Calculations on the aqueous cleavage of the Si-Si bond of Si(OH)F-Si on an edge of a ten-atom cage cut from silicon and capped with H, as on a (100) face (a cluster model of silicon) by HF with H3O⁺ (3 further explicit waters, etchant at 1 mol/L, its parts already together, an alternative to the lowest path found, associative path) with ωB97M-V/SMD//B3LYP-D4 (remark: this method missed its lab check) yield a maximum Gibbs energy rise from the reactants or any minimum to a later transition state at 25 °C of 83.0 kJ/mol.

With RPBE//r2SCAN+rVV10, we obtain for the reaction O-Ta(NMe2)4* + H2O → O-Ta(NMe2)3(OH)* + HNMe2 (co-reactant's ligand exchange; following O-H* + Ta(NMe2)5 → O-Ta(NMe2)4* + HNMe2; the grafted Ta is bonded to one O and one OH of the surface) on hydroxylated monoclinic HfO2(-111), with 2.3 terminal OH and 2.3 bridging OH per nm² (1.31 nm² cell) (remark: not checked against measurements; includes a rearrangement after desorption) a desorption energy of the volatile product of -2.89 eV.

With r²SCAN, we obtain for an In atom (bonded to 5 O; 3.78 Å from the defect) at an O vacancy (charge +2; the missing O was bonded to 4 In; nearest metals In at 2.2 Å, In at 2.4 Å, In at 2.7 Å, In at 2.8 Å and In at 3.5 Å) in amorphous oxide with a metal composition of In:Ga:Zn = 10:1:1 (remark: such values missed their lab check, which had only other elements; a learned potential made the glass) a nuclear quadrupole interaction constant C_Q(¹¹⁵In) of 195 MHz and an EFG tensor asymmetry of 0.55.

With r2SCAN+rVV10, we obtain for (001)-oriented polar orthorhombic ZrO2 (space group Pca2_1) between short-circuited carbon-terminated TaC(111) electrodes (NaCl-type TaC strained onto a film of 8 cation planes, sharp-interface monodomain model, polarization relative to the cubic CaF₂-type structure) (remark: this method missed its lab check; an electrode reconstructed; includes any change in the interface's bonding) a change in electron Schottky barrier height on polarization reversal (P away from minus toward the electrode) of -0.34 eV and a λ_eff of -0.024 Å.